Computed values

NbC [P-6m2], uniaxial [0001] strain of +1.6% by GGA-PBEsol => density of states within about 0.2 eV of the Fermi level 0.810 states/eV per atom, mean Fermi velocity 3.724 10⁵ m/s, energy relative to the unstrained cell 5.781 meV/atom, uniaxial stress, positive in tension 10.18 GPa
delta-WN [P-6m2], +6.75% shear strain between [0001] and [1-100] by rev-vdW-DF2 => density of states within about 0.2 eV of the Fermi level 0.545 states/eV per atom, mean Fermi velocity 6.373 10⁵ m/s, energy relative to the unstrained cell 15.77 meV/atom, shear stress 6.982 GPa
Lu3Rh2Pt [P4/mmm] by HSE (remark: doubtful) => density of states within about 0.2 eV of the Fermi level 0.421 states/eV per atom
CrB-type NbB [Cmcm], +1% biaxial strain in the (010) plane by rev-vdW-DF2 => density of states within about 0.2 eV of the Fermi level 0.242 states/eV per atom, mean Fermi velocity 5.686 10⁵ m/s
CuGaTe2 [I4/mcm] by vdW-DF-cx => density of states within about 0.2 eV of the Fermi level 0.405 states/eV per atom
CrNi5 [Cmmm] by r²SCAN+rVV10 => density of states within about 0.2 eV of the Fermi level 1.023 states/eV per atom, spin polarisation near the Fermi level 1.84 %, largest spin moment on one atom 2.343 μB
V2PdAg [P4/mmm] by HSEsol => density of states within about 0.2 eV of the Fermi level 0.637 states/eV per atom, mean Fermi velocity 4.084 10⁵ m/s, shear modulus (Hill average) 87.52 GPa, Young's modulus (Hill average) 229.8 GPa, elastic constant C11 273.4 GPa, elastic constant C12 224.0 GPa
hcp Ni [P63/mmc], +2.25% shear strain between [0001] and [1-100] by LAK => density of states within about 0.2 eV of the Fermi level 1.000 states/eV per atom, mean Fermi velocity 3.763 10⁵ m/s, spin polarisation near the Fermi level -74.86 %, largest spin moment on one atom 0.777 μB; vs experiment: unstrained Ni (fcc, Fm-3m): ordered moment = 0.6 μB (for Ni, 0 K, neutron diffraction)
BaAl2SnO6 [P4/mmm], P = 12 GPa by BEEF-vdW => density of states within about 0.2 eV of the Fermi level 0.192 states/eV per atom
RhCu2Al4 [Cmmm], -2% (001) biaxial strain by r²SCAN => density of states within about 0.2 eV of the Fermi level 0.233 states/eV per atom, mean in-plane stress, positive in tension -6.170 GPa
La2FeNiO6 [R-3] by r²SCAN (remark: doubtful) => density of states within about 0.2 eV of the Fermi level 0.472 states/eV per atom, spin polarisation near the Fermi level -99.89 %, largest spin moment on one atom 2.102 μB
3C-Ag, +1.5% (110) biaxial strain by r²SCAN+D3(BJ) => density of states within about 0.2 eV of the Fermi level 0.261 states/eV per atom, mean Fermi velocity 14.64 10⁵ m/s
Mn2Ni4PtPd [Pmmm], +2.25% (001) biaxial strain, out-of-plane dimension fixed by HISS => density of states within about 0.2 eV of the Fermi level 0.213 states/eV per atom, spin polarisation near the Fermi level -23.17 %, largest spin moment on one atom 4.496 μB
NbS2 [R-3m], +1.2% (0001) biaxial strain by HSE12s => density of states within about 0.2 eV of the Fermi level 0.573 states/eV per atom, mean Fermi velocity 4.866 10⁵ m/s
In2AlN2As [Cm] by r²SCAN => density of states within about 0.2 eV of the Fermi level 0.125 states/eV per atom
Ti2Al2C3 [C2/m], strained +2.25% in shear between [001] and [010] by MS-PBEl => density of states within about 0.2 eV of the Fermi level 0.340 states/eV per atom
Hf3ZrCN2 [R3m] by DFT-LDA (remark: doubtful: the cell's symmetry or starting geometry may have kept it from a lower structure) => density of states within about 0.2 eV of the Fermi level 0.550 states/eV per atom
Ta5Nb [P-3m1] by vdW-DF3-opt1 => density of states within about 0.2 eV of the Fermi level 1.315 states/eV per atom
TiNb2Al [P4_2/mmc], cell parameters taken from TiNb2Sn by AM05 => density of states within about 0.2 eV of the Fermi level 1.535 states/eV per atom
Nb3Pd [Pm-3n] by TM => density of states within about 0.2 eV of the Fermi level 1.184 states/eV per atom
HfZr3Sb2P2 [P3m1] by rMGGAC => density of states within about 0.2 eV of the Fermi level 0.236 states/eV per atom
CaMgAu2Si2 [P-3m1] by r²SCAN+rVV10 => density of states within about 0.2 eV of the Fermi level 0.315 states/eV per atom
MnFeSi2 [P4/mmm] by PBEsol+SOC => density of states within about 0.2 eV of the Fermi level 0.775 states/eV per atom
Ta4B3P [R-3m] by r²SCAN => density of states within about 0.2 eV of the Fermi level 0.207 states/eV per atom